crystal	system	method	remark	result
amorphous In-Ga-Zn-O (In:Ga:Zn = 2:2:1)	O atom (bonded to 3 In and 1 Zn; 3.46 Å from the defect) at interstitial H (charge -1; as H on metal; nearest metals In at 1.8 Å, Ga at 1.9 Å, Zn at 3.3 Å, In at 3.4 Å and In at 3.4 Å)	r2SCAN	not checked against measurements; a learned potential made the glass; usually not the lowest form at this charge; includes a lasting rearrangement of the glass; without the cell's charged background, about 0.2 eV higher per unit of positive charge; with the core hole its sign may differ	O 1s binding energy shift without final-state effects, relative to the O average in the defect-free film 0.22 eV; O 1s binding energy shift without final-state effects, relative to the same atom in the absence of the defect 0.16 eV
reaction H2* → 2 H* on Al-terminated θ-CuAl2(001) precovered with 15.7 Al per nm²	slab area 1.46 × 10⁻¹⁴ cm² per cell	harmonic transition-state theory on r²SCAN+rVV10//rev-vdW-DF2	the same calculation in rev-vdW-DF2 missed its lab check on clean surfaces' barriers; a stray imaginary mode, so a lower structure may lie near; the surface itself rearranges	log10 of the rate constant of the forward reaction in s⁻¹ at 200 °C 4.1; log10 of the rate constant of the forward reaction in s⁻¹ at 300 °C 5.0; log10 of the rate constant of the forward reaction in s⁻¹ at 400 °C 5.6